Computed values

Task: estimate the HSE06 on r2SCAN+rVV10 geometries result for vacancy-compensated Sr-doped ZrO2 in the antipolar Pbca structure, 3.12% Sr on cation sites, 1.56% V_O on O sites (polar-phase (001) in-plane lattice, ε∥ = +2%, this phase in its lowest-energy epitaxial orientation, single quasirandom Zr31SrO63 supercell) (remark: not checked against measurements).
Answer: highest filled level relative to the polar Pca21 film's (aligned at the anions) -0.10 eV and lowest empty level relative to the polar Pca21 film's (aligned at the anions) 0.22 eV

Q: What does transition-state theory on ωB97M-V//r2SCAN+rVV10 give for dimethylbis(methylcyclopentadienyl)hafnium adsorbed on H-capped silicon (100)-(2×1) surface, one H on each atom of the dimers (in-plane cell area 1.18 nm²) (remark: not checked against measurements; crowded by its periodic images)?
A: The Arrhenius activation energy of molecular desorption (250 °C) is 0.64 eV, the log10 of the rate constant of molecular desorption in s⁻¹ (150 °C) is 9.8, the log10 of the rate constant of molecular desorption in s⁻¹ (250 °C) is 11.3, the log10 of the rate constant of molecular desorption in s⁻¹ (350 °C) is 12.3 and the log10 of the rate constant of molecular desorption in s⁻¹ (450 °C) is 13.0.

Q: What does HSE06//r2SCAN+rVV10 give for the removal of one surface atom as InF3(g) on initially bare bixbyite In2O3(111), after adsorbing 3.4 HF per nm² (1.78 nm² cell) (remark: not checked against measurements; a rebuilt layer, which a real surface needn't reach; an upper bound)?
A: The removal energy (at the easiest site found, with any ligands taken from the surface) is 4.49 eV.

Task: estimate the PBE0-D3(BJ)//ωB97X-D3(BJ) result for the gas-phase dissociative ionization e⁻ + Hf(OEt)4 → Hf(OEt)3⁺ + OEt + 2 e⁻ (remark: not checked against measurements; a structure keeps a stray imaginary mode).
Answer: thermochemical threshold energy at 0 K 10.66 eV

Task: estimate the r2SCAN+rVV10 result for the reaction Et2S2 → C2H5S* + C2H5S* (Et2S2 = diethyl disulfide) on bare W(110) (1.13 nm² cell) (remark: not checked against measurements).
Answer: reaction energy (from the separated reactants to the adsorbed products, with the surface annealed) -5.51 eV

Q: What does LAK on r2SCAN geometries give for an O atom (bonded to 1 In, 1 Ga and 2 Zn; 3.89 Å from the defect) at interstitial H (charge +1; as a hydroxyl; nearest metals In at 2.5 Å, In at 2.7 Å, In at 2.7 Å, Zn at 2.7 Å and Ga at 2.7 Å) in amorphous InGaZnO4 generated with a cooling rate of 3 K/ps (remark: such values missed their lab check; a learned potential made the glass)?
A: The quadrupole coupling C_Q of ¹⁷O is 2.99 MHz.

Q: What does transition-state theory on rev-vdW-DF2//r2SCAN+rVV10 give for the reaction Ru(EtCp)2 → C14H17Ru* + H* (by C-H scission, on the surface's metal atoms; Ru(EtCp)2 = bis(ethylcyclopentadienyl)ruthenium) at a full inhibitor layer of trimethoxy(propyl)silane (bound by Si(nPr)(OMe)3 → SiC5H13O2* + CH3O*; 1.7 per nm²), less one molecule per cell, on bare TiN(100) (1.78 nm² cell, gas at 10 Pa) (remark: not checked against measurements; a higher saddle may lie on the way; assumes that the H is carried off; from a constrained structure, not a true saddle; its electronic state is in doubt; other bonds change too; with estimated vibrations)?
A: The log10 of the net rate per site in s⁻¹, ignoring competing reactions (150 °C) is -4.4, the log10 of the net rate per site in s⁻¹, ignoring competing reactions (250 °C) is -3.7 and the log10 of the net rate per site in s⁻¹, ignoring competing reactions (350 °C) is -3.2.

Q: What does LC-ωPBE-D3(BJ)/SMD//B3LYP-D4 give for the Si-O bond-breaking step in wet etching of low-k OSG (modeled by the Si(CH3)2(OH)-OSiH3 cluster) by aqueous F⁻ (3 extra explicit H2O, [etchant] = 1 M, associative pathway) (remark: this method missed its lab check; the change with temperature is unreliable)?
A: The log10 of the Eyring rate per bond in s⁻¹ (80 °C, 1 mol/L of etchant) is -2.0.

Q: What does RPBE//rev-vdW-DF2 give for the reaction C2* → 2 C* on Al-terminated γ-TiAl(110) (remark: the saddle has no imaginary mode on a rigid slab; the surface itself rearranges; the barrier may be too low, as DFT didn't follow the whole path)?
A: The activation barrier from the adsorbed reactant is 0.95 eV.

Q: What does r2SCAN+rVV10 give for a cubic HfO2 (111) slab model (space group P-43m, 8 cation layers, no substrate) (pristine surface, fixed symmetry) (remark: not checked against measurements; keeps its phase only while its symmetry is held)?
A: The surface energy (mean of both faces) is 1.48 J/m², the energy relative to the bulk monoclinic (P21/c) phase is 409.0 meV per cation, the energy above the lowest structure found for this film is 19 meV per cation and the magnitude of the difference between its faces' vacuum levels is 0.04 eV.

Task: estimate the a collision-limit estimate on CCSD(T)//PBE0-D3(BJ) result for the gas-phase reaction Ca(OH)2 → Ca(OH) + OH (remark: not checked against measurements).
Answer: log10 of an upper bound on the high-pressure rate constant in s⁻¹ (200 °C) -32.9, log10 of an upper bound on the high-pressure rate constant in s⁻¹ (300 °C) -24.1 and log10 of an upper bound on the high-pressure rate constant in s⁻¹ (400 °C) -18.0

Task: estimate the rev-vdW-DF2 result for Mo(C6H6)2 on O-precovered Mo(110) (4.6 O/nm²) (slab cell with a surface area of 1.75 nm²).
Answer: net Bader charge on the adsorbate -0.55 e, work function change on adsorption -1.00 eV and highest harmonic wavenumber of the adsorbate 3100 cm-1

Q: What does r2SCAN+rVV10 give for the reaction P-O + H2O → P-OH + H-O of one molecule with one P-O bond in borophosphosilicate glass with three B and two P to 14 Si (modelled as Si28B6P4O75) (at one 1.58 Å bond picked for a low transition state, with the attacked P bonded to 4 O, and the leaving O to 1 P and 1 Si at an angle of 131° to the bond, before the molecule comes) (remark: the glass is a bond-switching model)?
A: The Bader charge of the attacked P is 3.77 e and the Bader charge of the leaving O is -1.59 e.

Task: estimate the PBE0-D3(BJ)//ωB97X-D3(BJ) result for the F⁻ + RuFCl⁺ ion-pair channel of gas-phase RuF2Cl under electron impact (remark: not checked against measurements).
Answer: thermochemical threshold energy at 0 K 10.16 eV

Q: What does DD-RSH-CAM give for an interstitial Na atom (Na_i) in alpha-quartz SiO2 (remark: a lower state may be missing; the host's gap may be too wide; this method missed its lab check)?
A: The transition level above valence band (+1/0) is 9.96 eV and the transition level below conduction band (+1/0) is 0.97 eV.

Q: What does HSE06 + Boltzmann transport with a constant relaxation time give for BaBi3 (space group No. 221) (crystal structure from r2SCAN) (remark: the same calculation in r2SCAN missed its lab check on Hall coefficients for a constant mean free path; without dispersion, so weakly bound layers or chains may lie too far apart; the lattice has imaginary phonons at 295 K in one or more functionals)?
A: The ordinary weak-field Hall coefficient at 295 K (negative if electron-like) is 1.40 ×10⁻¹⁰ m³/C.

Task: estimate the RPBE on rescaled rev-vdW-DF2 geometries result for the C54-TiSi2(111) slab with one C atom substituted at the Ti site 1.8 Å below its Si-terminated surface (shortest axis a, longest axis c, carbon relaxes out of the lattice site) (remark: the same calculation in rev-vdW-DF2 missed its lab check on pure metals; the clean surface is partly reconstructed; reference state: metastable, as a structure with a displaced host atom lies lower).
Answer: segregation energy (from the like site 4.7 Å deep, negative if this site is favored) -1.15 eV

Task: estimate the PBEsol ΔSCF on HSE06 geometries result for an O atom (bonded to 2 Si at 1.61 Å with an angle of 142°; 4.1 Å from the defect's centre; 3.6 Å into the amorphous SiO2 from the interface) at a Si dangling bond (backed by three O) (charge 0; spin moment 1 μB; 4.3 Å into the amorphous SiO2 from the interface) in a stack of SiO2 on Si0.75Ge0.25(110) strained to Si (remark: atoms' shifts narrowly missed their lab check; one small model of the interface; the mean of any spin-split line).
Answer: core-level O 1s binding-energy shift (relative to the same atom without the defect) 0.00 eV

Q: What does RPBE give for LaPd (space group No. 63) (remark: not checked against measurements)?
A: The Fermi surface area summed over both spins is 23.6 Å⁻², the mean Fermi velocity is 5.40 ×10⁵ m/s and the density of states at the Fermi level is 0.745 states/(eV atom).

Q: What does DFT-HSE06 give for a Ga dangling bond (backed by three N) near the interface of Si3N4 on the polar faces of Al0.25Ga0.75N (0.6 Å into the Al0.25Ga0.75N from interface 1, the metal face, (0001), of Al0.25Ga0.75N against Si3N4, total charge 0, reaction: Ga• + H2 → Ga-H + H) (remark: one path at one site in one model; the released atom ends up bonded, not free; an end point may not be fully relaxed; more than one step, with one saddle converged; not checked against measurements)?
A: The energy of the transition state relative to the neutral dangling bond alone and H2 in the gas is 1.14 eV.

Task: estimate the DFT-HSE06 result for a C dangling bond (backed by three Si, a C adatom over a second-layer C) with added H near the interface of SiO2 on the polar faces of 4H-SiC (model 2) (0.4 Å into the amorphous SiO2 from interface 1, the Si face, (0001), of 4H-SiC against SiO2) (remark: one site in one model; a lower structure may be missing; the defect moves or rebonds away from this site; this method missed its lab check).
Answer: transition level above valence band of 4H-SiC (+2/0) 0.72 eV

Task: estimate the r2SCAN+rVV10 result for a freestanding Hf0.5Zr0.5O2 membrane with (010) faces and 8 cation layers, derived from the polar oIII polymorph (Pca2_1) (bare faces, alternately stacked Hf and Zr planes, polar direction parallel to c) (remark: not checked against measurements).
Answer: effective coordination number in cation layer 1 (counted from the surface, mean of both faces) 5.4, effective coordination number in cation layer 2 (counted from the surface, mean of both faces) 6.8, effective coordination number in cation layer 3 (counted from the surface, mean of both faces) 6.8 and effective coordination number in cation layer 4 (counted from the surface, mean of both faces) 6.8

Q: What does r2SCAN+rVV10 give for the reaction Si-C + H2O → Si-OH + H-C of one molecule with one Si-C bond in a-SiOCN (11 at.% H, Si40O40N18C10H14 supercell) (at one 1.88 Å bond picked as typical, with the attacked Si bonded to 2 O, 1 N and 1 C, and the leaving C to 4 Si at angles of 105°, 111° and 122° to the bond) (remark: the glass is a bond-switching model; other bonds change too)?
A: The zero-point correction to the reaction energy (from the free gas and the empty glass) is 0.16 eV.

Q: What does PBEsol on HSE06 geometries give for interstitial Ti in beta-Si3N4 (space group P63/m) (charge +1, spin 3/2, about S6 symmetry, nucleus: Si with 4 N at 1.73 to 1.74 Å, 4.53 Å from the atom with the most spin, mean of 6 alike)?
A: The net spin on the atom (in its Voronoi cell) is 0.004 electrons.